Calculated properties

Task: estimate the MACE-MPA-0 (machine-learned potential) result for a neutral indium-on-gallium antisite in In2GaAlAs4 (No. 156) (32-atom supercell, referenced to the pure elements).
Answer: ΔE_f 0.18 eV

Q: What does HSE06 give for a neutral aluminum vacancy in La5Ga4Al (No. 123) (40-atom supercell, referenced to the pure elements) (remark: doubtful: it includes the strain energy of another functional's geometry)?
A: The ΔE_f is 1.17 eV.

Q: What does HSE06 give for a neutral palladium self-interstitial in PdNi3Se6 (No. 146) (30-atom supercell, referenced to the pure elements) (remark: doubtful: it includes the strain energy of another functional's geometry)?
A: The ΔE_f is -0.15 eV.

Q: What does r2SCAN+SOC give for a neutral selenium vacancy (next to 3 Cd and 3 Mg) in MgCd2Sn2Se5 (No. 8) (30-atom supercell, referenced to the pure elements) (remark: doubtful: it includes the strain energy of another functional's geometry)?
A: The ΔE_f is 2.85 eV.

Q: What does PBEsol give for a neutral aluminum vacancy (site 2 of 5) in Pt3NiCuAl7 (No. 38) (24-atom supercell, referenced to the pure elements)?
A: The ΔE_f is 2.53 eV.

Task: estimate the PBEsol result for a neutral nickel vacancy (next to 6 Al, 2 Cu and 4 Ni) in Ni3CuAl2 (No. 65) (36-atom supercell, referenced to the pure elements).
Answer: ΔE_f 1.56 eV

Task: estimate the PBEsol result for a neutral strontium-on-tin antisite (site 3 of 3) in SrNb6Sn6 (No. 191) (26-atom supercell, referenced to the pure elements).
Answer: ΔE_f 1.17 eV

Task: estimate the HSE06 result for a neutral chromium vacancy (site 2 of 2) in Mo5Cr3N8 (No. 25) (32-atom supercell, referenced to the pure elements) (remark: doubtful: it includes the strain energy of another functional's geometry).
Answer: ΔE_f -3.89 eV

Q: What does mBEEF give for a neutral manganese vacancy in Nb2Mn3Ge (No. 166) (24-atom supercell, referenced to the pure elements) (remark: doubtful: it includes the strain energy of another functional's geometry)?
A: The ΔE_f is 2.11 eV.

Task: estimate the r2SCAN result for a neutral niobium vacancy (site 1 of 2) in ZrNb3N4 (No. 187) (32-atom supercell, referenced to the pure elements).
Answer: ΔE_f 3.08 eV

Q: What does optB86b-vdW give for a neutral sulfur-on-selenium antisite (site 5 of 5) in CdZn5SSe5 (No. 8) (36-atom supercell, referenced to the pure elements) (remark: doubtful: it includes the strain energy of another functional's geometry)?
A: The ΔE_f is -0.35 eV.

Task: estimate the SCAN+rVV10 result for a neutral tantalum vacancy (6-fold site) in MgTiTa2O8 (No. 5) (24-atom supercell, referenced to the pure elements) (remark: doubtful: it includes the strain energy of another functional's geometry).
Answer: ΔE_f 16.54 eV

Q: What does HSE06 give for a neutral nitrogen vacancy (4-fold site) in PdNi3N (No. 8) (30-atom supercell, referenced to the pure elements) (remark: doubtful: it includes the strain energy of another functional's geometry)?
A: The ΔE_f is 1.18 eV.

Task: estimate the MACE-MPA-0 (machine-learned potential) result for a neutral gallium-on-ruthenium antisite in TaRuCoGa (No. 216) (32-atom supercell, referenced to the pure elements).
Answer: ΔE_f 1.66 eV

Q: What does MACE-MPA-0 (machine-learned potential) give for a neutral V-on-Ti antisite (6-fold site) in Ti3VTe6 (R-3) (30-atom cell, from the pure elements)?
A: The ΔE_f is 1.14 eV.

Task: estimate the r2SCAN result for a neutral Te vacancy in Mg2Cd2S3Te (R3m) (32-atom cell, from the pure elements).
Answer: ΔE_f 3.31 eV

Q: What does GAM give for a neutral molybdenum vacancy (site 2 of 2) in Ta4Mo3 (No. 139) (Mo-rich environment, 35 atoms per supercell) (remark: doubtful: it includes the strain energy of another functional's geometry)?
A: The ΔE_f is 4.85 eV.

Task: estimate the r2SCAN+rVV10 result for a neutral silicon vacancy in CaIrCoSi2 (No. 119) (25-atom supercell, referenced to the pure elements).
Answer: ΔE_f 3.94 eV

Task: estimate the optB88-vdW result for a neutral selenium vacancy (next to 2 Hf and 1 Te) in HfTeSe4 (No. 12) (36-atom supercell, referenced to the pure elements).
Answer: ΔE_f 1.66 eV

Q: What does HSE06 give for a neutral In interstitial in In6P4AsSb (C2) (36-atom cell, from the pure elements) (remark: doubtful: it includes the strain energy of another functional's geometry)?
A: The ΔE_f is 3.21 eV.

Q: What does PBEsol give for a neutral B interstitial in Ti3FePd12 (P-6m2) (48-atom cell, from the pure elements)?
A: The ΔE_f is 0.23 eV.

Task: estimate the PET-OMAD-S+D3(BJ) (machine-learned potential) result for a neutral molybdenum vacancy (site 3 of 4) in Mo4SSe6Te (No. 6) (24-atom supercell, referenced to the pure elements) (remark: doubtful: the cell, or its vacuum, may be too small for this result).
Answer: ΔE_f 3.92 eV

Q: What does r2SCAN+SOC give for a neutral hafnium-on-tellurium antisite (site 5 of 5) in a sheet of HfTe5 (Hf-rich environment, 30 atoms per supercell) (remark: doubtful: it includes the strain energy of another functional's geometry)?
A: The ΔE_f is -1.53 eV.

Q: What does BEEF-vdW give for a neutral Au vacancy (12-fold site) in Au7AgSn2Sb2 (C2/m) (24-atom cell, from the pure elements) (remark: doubtful: it includes the strain energy of another functional's geometry)?
A: The ΔE_f is 0.35 eV.